Calculated properties

DFT (PBEsol) predicts that the (110) surface of Hf3Zr2N4 [C2/m] (6.0 Å film) has a surface energy of 2.86 J/m2. DFT (PBEsol) gives the MgZr2Ir3 (110) surface [P4/mmm, No. 123] (thickness t = 9.3 Å) a surface energy of 1.66 J/m2. DFT (PBEsol) predicts that the Sr2PdAg (110) surface [Fm-3m, No. 225] (thickness t = 7.9 Å) has a surface energy of 0.61 J/m2. DFT (PBEsol) predicts that the ScAl2 (11-20) surface [P6/mmm, No. 191] (thickness t = 13.4 Å) has a surface energy of 1.39 J/m2. DFT-LDA predicts that the ordered Cs0.5Li0.5Cl (001) surface [P4/nmm, No. 129] (thickness t = 9.4 Å) (remark: doubtful: it includes the strain energy of another functional's geometry) has a surface energy of 0.13 J/m2. DFT (PBEsol) gives the ordered CoGa0.5Al0.5 (110) surface [Fm-3m, No. 225] (thickness t = 4.0 Å) a surface energy of 2.20 J/m2. PET-OMat-S (machine-learned potential) predicts that the (11-20) surface of NaIBr2 [P63/mmc] (9.2 Å film) has a surface energy of 0.06 J/m2. MACE-MPA-0 (machine-learned potential) gives the Ti2Fe3Sb2 (11-20) surface [R3m, No. 160] (thickness t = 6.3 Å) a surface energy of 1.45 J/m2. PBEsol+D3(BJ) gives the MgCu2Zn4 (0001) surface [R-3m, No. 166] (thickness t = 6.2 Å) (remark: doubtful: it includes the strain energy of another functional's geometry) a surface energy of 1.84 J/m2. HSE06 hybrid DFT gives the (010) surface of ScPdAu4 [C2/m] (17.3 Å film) (remark: doubtful: it includes the strain energy of another functional's geometry) a surface energy of 1.15 J/m2. DFT (PBEsol) predicts that the CdCoOS (100) surface [P4/nmm, No. 129] (thickness t = 11.2 Å) has a surface energy of 0.71 J/m2. LDA+U predicts that the LiMnF4 (010) surface [P21/c, No. 14] (thickness t = 4.6 Å) (remark: doubtful: it includes the strain energy of another functional's geometry) has a surface energy of 0.62 J/m2.